Simulation summary

gaseous HBr, name: hydrogen bromide | G0W0@ωB97X-D3(BJ)//ωB97X-D3(BJ) (remark: not checked against measurements) | binding energy of occupied level 3 (counted from the highest, with levels of like energy grouped): 25.7 eV